According to r2SCAN+U+rVV10, NiAl₂Cl₈ [C2/c] has a K/G of 1.69, a longitudinal sound velocity vL of 3.08 km s⁻¹, a speed of sound (transverse waves) of 1.77 km s⁻¹, an average speed of sound of 1.97 km s⁻¹, a characteristic Debye temperature Θ of 202 K and a minimal lattice thermal conductivity (k_min) of 0.44 W/m-K.